Simulation summary

Task: estimate the r2SCAN result for arsenic interstitial migration in Ge (diamond-cubic, charge state 0, unpaired electrons: 1).
Answer: migration barrier (in all three dimensions) 0.09 eV

Task: estimate the r2SCAN result for gold interstitial migration in GeO₂ (No. 136) (rutile, charge state +3).
Answer: migration barrier (along [0 0 1]) 0.73 eV and upper bound on the migration barrier (in all three dimensions) 1.57 eV